Calculated properties

compound	system	method	vertical rise Δz of F at 7.82 fs [angstrom]	vertical rise Δz of F at 15.06 fs [angstrom]	vertical rise Δz of F at 24.56 fs [angstrom]	vertical rise Δz of F at 35.47 fs [angstrom]	vertical rise Δz of F at 49.54 fs [angstrom]	vertical rise Δz of F at 64.84 fs [angstrom]
fluorinated bixbyite-phase In$_2$O$_3$ (111) surface with 3.4 bridging F per nm²	recoil ejection of F from the surface, kick 25° from the outward normal at a random open azimuth to the outermost F, which has 2 F-In bonds to the surface, 1.78 nm² cell at 0 K, single trajectory after a 6.572 eV recoil	r2SCAN molecular dynamics	0.57	1.04	1.55	2.03	2.55	3.03